Simulation summary

At the LC-ωPBE-D3(BJ)/SMD//B3LYP-D4 with no outer waters and a literature proton hydration energy level, the aqueous equilibrium [Co(C3H2O4)(H2O)4]⁺ ⇌ [Co(C3H2O4)(OH)(H2O)3] + H⁺ (ligand, in any protonation state: malonate) (remark: the same calculation in ωB97M-V/SMD missed its lab check; the method's mean absolute error on like measurements is 4.1 log units) shows a pKa at 25 °C of 3.5.
At the HSE level, Ru on Al's site in Al2SbAs (space group P-4m2) (an ordered alloy) shows a highest stable charge of 1 e and a lowest stable charge of -1 e.
According to HSE06 on r2SCAN geometries, an O atom (bonded to 2 In, 1 Ga and 1 Zn at 1.85 to 2.58 Å) in In-Ga-Zn oxide (amorphous, 2:1:2 metal atomic ratio) (non-defective cell, melt-quench realization 6) (remark: such values missed their lab check; a learned potential made the glass) has a quadrupole coupling C_Q of ¹⁷O of 3.79 MHz.
At the PBE0-D3(BJ)//ωB97X-D3(BJ) level, the homogeneous gas-phase protolytic reaction between AlH(CH3)2 and HBr producing AlH(CH3)Br and CH4 (remark: the same calculation in ωB97M-V missed its lab check on activation energies) shows an activation enthalpy at 298 K (from separated reactants, singlet path) of -15.7 kJ/mol.
At the r²SCAN level, an O atom (bonded to 2 In and 2 Zn; 3.39 Å from the defect) at an O vacancy (charge 0; the missing O was bonded to 2 In and 2 Zn; nearest metals Zn at 1.7 Å, In at 2.1 Å, In at 2.1 Å, Zn at 2.7 Å and Zn at 3.3 Å) in indium zinc oxide (amorphous, 1 In per 2 Zn) (remark: such values missed their lab check; a learned potential made the glass; it may ionize in a larger cell) shows a quadrupole coupling C_Q of ¹⁷O of 2.31 MHz and a field-gradient asymmetry η of 0.57.
According to harmonic transition-state theory on rev-vdW-DF2, the reaction Ir(hfac)* + H* → Ir* + Hhfac* on Ir(111) (Hhfac: hexafluoroacetylacetone (enol), hfac: hexafluoroacetylacetonate) (remark: this method missed its lab check on barriers; only an estimate, as no saddle converged) has a log10 of the forward rate constant in s⁻¹ (200 °C, per site at unit coverages) of -4.4, a log10 of the forward rate constant in s⁻¹ (300 °C, per site at unit coverages) of -1.8, a log10 of the forward rate constant in s⁻¹ (400 °C, per site at unit coverages) of 0.0 and a log10 of the backward rate constant in s⁻¹ (300 °C, per site at unit coverages) of 4.4.
According to r²SCAN, the recoil ejection of O from the surface of surface obtained by adding 0.8 O atoms per nm² to bare Al(100) (1.27 nm² slab at 0 K, outermost O launched along the outward normal, 3 bonds to substrate Al) has a mean length of its O-Al bonds to the surface (before the kick) of 1.86 Å, a Bader charge of the kicked O (before the kick) of -1.76 e and a mean Bader charge of the Al bonded to it (before the kick) of 0.70 e.
According to r²SCAN, Mg_Zr in a-Zr41Si11N48 (average over sites) (remark: a learned potential made the glass) has a Bader charge of Mg of 1.70 e, a Bader volume of Mg of 5.3 Å³, a magnetic moment of Mg of 0 μB and a distance from Mg to its nearest atom of 2.08 Å.
At the ωB97M-V//ωB97X-D3(BJ) level, the gas-phase dissociation Cu(nacnac)(CNMe)⁺ → Cu(CNMe)⁺ + nacnac (CNMe: methyl isocyanide, nacnac: N,N'-dimethyl-2,4-pentanediiminato) (remark: not checked against measurements) shows a dissociation energy at 0 K of 3.53 eV.
According to r²SCAN, interstitial F at the (11-21) twin boundary in WC-type TaN (most stable interstitial site, one solute atom per 0.66 nm²) (remark: not checked against measurements) has a segregation energy from an interstitial site in bulk TaN (negative if bound) of -1.11 eV.
At the HISS level, N_O in amorphous Ga-Zn oxide (Ga:Zn = 1:5) (O site originally coordinated by four Zn atoms at 1.85, 1.94, 2.02 and 2.44 Å) (remark: a learned potential made the glass; not checked against measurements, and a related check on crystals missed; a single hole may be bound too weakly; one site in one model; includes a lasting rearrangement of the glass) shows an effective correlation energy U of -0.02 eV.
At the TASK on r2SCAN geometries level, MgZnO2 (Pmc2₁) with 3.12% Sb on the Mg site, 6.6×10²⁰ Sb atoms/cm³ (non-SOC calculation, ordered alloy host at its undoped r2SCAN lattice constants, periodic neutral impurity array) (remark: the same calculation in HSE06 missed its lab check) shows an optical effective mass along a (undoped host with as many electrons in rigid bands) of 0.446 m_e, an optical effective mass along b (undoped host with as many electrons in rigid bands) of 0.473 m_e and an optical effective mass along c (undoped host with as many electrons in rigid bands) of 0.458 m_e.
At the harmonic transition-state theory on rev-vdW-DF2 level, the reaction Rh(acac)(cod)* → Rh(CH3C(O)CHC(CH2)O)(cod)* + H* on Rh(100) (acac: acetylacetonate, cod: 1,5-cyclooctadiene) (remark: this method missed its lab check on barriers; a bond is so stretched that an adsorbate may be little more than its pieces) shows a log10 of the backward rate constant in s⁻¹ (300 °C, per site at unit coverages) of 4.3.
According to HSE, vanadium incorporated on the Al sublattice in sapphire (aluminium oxide) (charge -1, spin 3/2, about C3 symmetry, nucleus: V with 6 O at 2.03 to 2.08 Å, part of the defect and with the most spin) (remark: not checked against measurements) has a quadrupole coupling eQVzz/h of ⁵¹V of -0.55 MHz and a field-gradient asymmetry η of 0.00.
According to r2SCAN on HSE06 geometries, Se incorporated on the O sublattice in bixbyite indium sesquioxide (charge +1, spin 1/2, about C1 symmetry, nucleus: O with 4 In at 2.17 to 2.26 Å, 3.31 Å from the atom with the most spin) (remark: this charge is never the stable one; in a test radical the isotropic part was over 25% off the all-electron value) has an isotropic ¹⁷O hyperfine coupling a of -16.7 MHz and an axial ¹⁷O hyperfine coupling b (A∥ = a + 2b) of -6.44 MHz.
According to GGA-PBEsol, the band of the bend of OH bonded to three Mo (the lower in wavenumber of 2 such; one mode per cell) at the reacting site after the step H2O → OH* + H* (H2O dissociates at a bond to H) on bare Mo(110) (1.1 nm² cell) (remark: not checked against measurements; the product may have lower forms) has an infrared intensity (per cell, field normal to the surface) of 0.6 km/mol.